Computed values

GaSc4InN6 in P3m1; DFT (LDA) (remark: doubtful: it includes the strain energy of another functional's geometry); ΔHf: -1.64 eV/atom
RhCo4 in I4/m; BEEF-vdW; volume per atom: 11.9 Å3/atom
rhombohedral Y-Ni-Ga compound YNiGa2 in R-3m, on the lattice of YNiSi2; DFT-r2SCAN; phonon-limited basal-plane resistivity at 300 K: 16.06 μΩ-cm; 300 K lattice-scattering resistivity along c: 53.69 μΩ-cm; electron-phonon coupling strength λ: 0.432; electron mean free path at 300 K: 6.923 nm
triclinic Cu2Hg2In2S5Te in P1; DFT-r2SCAN; average distance between S and its 4 nearest neighbours: 2.484 Å
trigonal Ta-Mo compound TaMo5 in P-3m1; PET-OMat-S (machine-learned potential); incompressibility: 241 GPa
monoclinic BiIn2SbSe4Te2 in Cm; HSE06+D3(BJ); direction-averaged hole mass mh (harmonic mean): 0.372 m0; InSbSe2Te–InBiSe2Te mixing energy (P3m1 endmembers as reference): -0.178 meV/atom
InGa2BAs4 in R3m; HISS (remark: doubtful); calculated energy band gap: 0.40 eV
L10 iron platinum in P4/mmm, +1% uniaxial strain along [100]; PBEsol+DMFT; largest persistent d-electron local moment in the paramagnet: 2.689 μ_B; largest instantaneous d-shell moment m_inst: 2.886 μ_B